{"compound": "rhombohedral antimony", "system": "-1.5% isotropic strain within the (101̄0) plane", "method": "r2SCAN", "min. optical phonon freq. at Γ (imag. as negative) [cm-1]": 97.73}
{"compound": "MAX-phase Mo₂GaC", "system": "[11̄00] axis strained uniaxially by +1%", "method": "PBEsol", "min. optical phonon freq. at Γ (imag. as negative) [cm-1]": 81.20}
{"compound": "MgAl2TiO6", "space_group": "R-3", "method": "rigid-ion Morse (force field)", "min. optical phonon freq. at Γ (imag. as negative) [cm-1]": 103.5}
{"compound": "SrCoS₂O₈", "space_group": "C2/m", "system": "keeping the BaCoS₂O₈ lattice", "method": "PET-OMat-S (machine-learned potential)", "min. optical phonon freq. at Γ (imag. as negative) [cm-1]": -33.17}
{"compound": "HfTa₃Cr₈", "space_group": "P4̄m2", "method": "PET-OMat-S (machine-learned potential)", "min. optical phonon freq. at Γ (imag. as negative) [cm-1]": 108.2}
{"compound": "Ba₂PdCuSb₂", "space_group": "P6̄m2", "method": "HSE06", "min. optical phonon freq. at Γ (imag. as negative) [cm-1]": 55.47}
{"compound": "ordered ScTe₀.₅Se₀.₅", "space_group": "P6̄m2", "method": "PET-OMAD-S (machine-learned potential)", "min. optical phonon freq. at Γ (imag. as negative) [cm-1]": 130.6}
{"compound": "HgCu4", "space_group": "I4/m", "method": "PET-OMAD-S (machine-learned potential)", "min. optical phonon freq. at Γ (imag. as negative) [cm-1]": 106.0}
{"compound": "CoCu₅", "space_group": "P4/mmm", "system": "[001] axis strained uniaxially by +0.75%", "method": "PBEsol", "min. optical phonon freq. at Γ (imag. as negative) [cm-1]": 90.22}
{"compound": "NiAl₅", "space_group": "I4/mcm", "method": "PBEsol", "min. optical phonon freq. at Γ (imag. as negative) [cm-1]": 126.0, "300 K lattice-scattering resistivity in the basal plane [μΩ·cm]": 16.12, "phonon-limited electrical resistivity ρ_c at 300 K [μΩ·cm]": 8.395, "λ_ep": 0.245, "electron MFP at 300 K [nm]": 14.92}
{"compound": "lead diselenide", "space_group": "Pa3̄", "system": "-1.2% isotropic strain within the (111) plane", "method": "GFN1-xTB (tight binding)", "min. optical phonon freq. at Γ (imag. as negative) [cm-1]": 34.75}
{"compound": "Ag₂CdGeS₄", "space_group": "I4̄", "system": "+1.5% isotropic strain within the (001) plane", "method": "r2SCAN", "min. optical phonon freq. at Γ (imag. as negative) [cm-1]": 25.72}
{"compound": "HfNiCuIn", "space_group": "F-43m", "system": "-3% biaxial strain in the (001) plane", "method": "r2SCAN", "min. optical phonon freq. at Γ (imag. as negative) [cm-1]": 133.8}
{"compound": "ordered In₁.₅Ga₀.₅O₃", "space_group": "R3", "method": "PBEsol", "min. optical phonon freq. at Γ (imag. as negative) [cm-1]": 125.8}
{"compound": "AgInGa₄S₄Se₄", "space_group": "P4̄2m", "system": "[110], [001] shear strain component = +0.75%", "method": "PBEsol", "min. optical phonon freq. at Γ (imag. as negative) [cm-1]": 39.90}
{"compound": "ordered Ga₀.₇₅Al₀.₂₅P₀.₅Sb₀.₅", "space_group": "P3m1", "system": "[112̄0] axis strained uniaxially by -2%", "method": "PET-OMat-S (machine-learned potential)", "min. optical phonon freq. at Γ (imag. as negative) [cm-1]": 36.70}
{"compound": "η-Ti₃N₂", "system": "at p = 10 GPa", "method": "r2SCAN", "min. optical phonon freq. at Γ (imag. as negative) [cm-1]": 162.9}
{"compound": "ordered HgBr₁.₅I₀.₅", "space_group": "Cm", "system": "at p = 1 GPa", "method": "BEEF-vdW", "min. optical phonon freq. at Γ (imag. as negative) [cm-1]": 14.28}
{"compound": "Mg4P2O", "space_group": "I4/mmm", "method": "HSE06", "min. optical phonon freq. at Γ (imag. as negative) [cm-1]": 119.7}
{"compound": "PdPtBr₆", "space_group": "R3̄", "method": "r2SCAN", "min. optical phonon freq. at Γ (imag. as negative) [cm-1]": 58.46}
{"compound": "Si2Sb2TeSe5", "space_group": "P1", "system": "at 1 GPa", "method": "r2SCAN+D3(BJ)", "min. optical phonon freq. at Γ (imag. as negative) [cm-1]": 41.57}
{"compound": "InGa5Sb3As3", "space_group": "P3m1", "method": "r2SCAN", "min. optical phonon freq. at Γ (imag. as negative) [cm-1]": 30.46, "lattice thermal conductivity at 300 K, averaged over x, y and z [W/mK]": 15.94, "κ_ph(300 K) perpendicular to the c axis [W/mK]": 18.25, "average lattice thermal conductivity of the isotopically pure crystal at 300 K [W/mK]": 16.18}
{"compound": "L12 Mn3Ge", "space_group": "Pm-3m", "system": "+2% biaxial strain in the (001) plane, other dimensions held", "method": "PET-OMat-S (machine-learned potential)", "min. optical phonon freq. at Γ (imag. as negative) [cm-1]": 177.1}
{"compound": "Ti₄In₃", "space_group": "P6/mmm", "method": "PBEsol", "min. optical phonon freq. at Γ (imag. as negative) [cm-1]": 58.20}